With PET-MAD-S 1.6+D3(BJ) (machine-learned potential), we obtain for ScSbS3 in P21/m a formation energy of -1.30 eV per atom. Calculations on In2NbO8V in I-4, no. 82 with BEEF-vdW yield a formation energy of -2.13 eV per atom. With r2SCAN-L, we obtain for BaScSi in P4/nmm, no. 129 (remark: doubtful: it includes the strain energy of another functional's geometry) a formation energy of -0.52 eV per atom. Calculations on Mo3VSe7Te in Cm with PET-OMat-S (machine-learned potential) (remark: doubtful: it includes the strain energy of another functional's geometry) yield a formation energy of -0.62 eV per atom. With DFT (LDA), we obtain for AsCsCu in C2/m, no. 12 a formation energy of -0.28 eV per atom. With WC, we obtain for Al4AsBiP2 in I-4, no. 82 a formation energy of -0.35 eV per atom. With DFT (LDA), we obtain for chalcopyrite As2SiZn a formation energy of -0.18 eV per atom. Measurements on As2SiZn (I-42d) find a formation enthalpy of -92.9 kJ/mol. Calculations on Fe2Ni5Pt2 in C2/m, no. 12 with DFT-HSE06 (remark: doubtful: it includes the strain energy of another functional's geometry) yield a formation energy of -0.23 eV per atom. Calculations on AgCu in P4/nmm with r2SCAN+D3(BJ) (remark: doubtful: it includes the strain energy of another functional's geometry) yield a formation energy of 0.06 eV per atom. Calculations on Ca4HfNb3N8 in R-3m with DFT-PBEsol yield a formation energy of -1.42 eV per atom. Calculations on C16Ca3LaY4 in I4mm, no. 107 with PET-OMAD-S (machine-learned potential) yield a formation energy of -0.06 eV per atom. With DFT-r2SCAN, we obtain for Ga2GeO5 in Pnnm, no. 58 a formation energy of -1.97 eV per atom.